First-principles data

With r2SCAN+rVV10, we obtain for AlKP2Rb2 (Ibam, orthorhombic) an energy above hull of 0.0 meV/atom, a cohesive energy of 2.87 eV/atom and a density of 2.78 g/cm³.

Calculations on LaCu2Zn4 (I4/mmm) with r2SCAN yield a colour CIELAB (L*) of 82, a colour CIELAB (a*) of 0.00, a colour CIELAB (b*) of -5 and a colour CIELAB (C*) of 5.

With r2SCAN, we obtain for Au2Ni2Zn3 (C2/m, monoclinic) an absorption of a small sphere in water (400 to 700 nm) of 18 μm²/μm³ and an absorption of a small sphere in water (700 to 1350 nm) of 5.2 μm²/μm³.

With r2SCAN, we obtain for B2Li2S5 (Cmcm, orthorhombic) a hole mass (along c) of 0.81 m_e, a hole mass (along a) of 7.9 m_e and a hole mass (along b) of 23 m_e.

Calculations on C12H12CdCl2N4 (P-1, triclinic) with r2SCAN+rVV10 yield a distance to the next valence band of 0.03 eV.

Calculations on Ag3Al4InLa2 (P-4m2, tetragonal) with r2SCAN yield a formation energy of -0.43 eV/atom.

Calculations on C15H14CoN2O4 (P-1, triclinic) with r2SCAN+rVV10 yield a formation energy of -0.27 eV/atom.

With r2SCAN, we obtain for MnPt3Rh (Cmcm, orthorhombic) a resistivity times mean free path along worst axis of 19.8 ×10⁻¹⁶ Ω m².